bilayer of H-MoSTe (S-Mo-Te from the bottom) on H-MoSTe (Te-Mo-S from the bottom) in AbA AbA stacking, anion positions in capital letters, lowest atomic plane first / optB86b-vdW (remark: not checked against measurements; sensitive to the choice of valence shells) / total energy relative to the AbA BcB configuration: 86.39 meV per unit cell / interlayer spacing d (between the facing atomic planes): 3.592 angstrom